First-principles data

SOGGA gives TiPt2In (P4/mmm) a formation energy of -0.7 eV/atom. r²SCAN+rVV10 gives Au3Ag3Sn2 (P-6m2) a formation energy of 0.0 eV/atom. DFT-LDA predicts that CsVS3 (C2221) has a formation energy of -1.4 eV/atom. SevenNet-0 (machine-learned potential) predicts that Mn3CoB2 (Fmm2) has a formation energy of -0.4 eV/atom. HSE predicts that CuGa5O8 (F-43m) (remark: doubtful: it includes the strain energy of another functional's geometry) has a formation energy of -1.8 eV/atom. r²SCAN predicts that Mg2Ti2Au2AgZn (P-4m2) has a formation energy of -0.3 eV/atom. GGA-PBEsol predicts that Ni6SiAs (P4/mmm) has a formation energy of -0.4 eV/atom. r²SCAN gives AgPO3 (silver(I) metaphosphate) (C2/m) a formation energy of -1.5 eV/atom.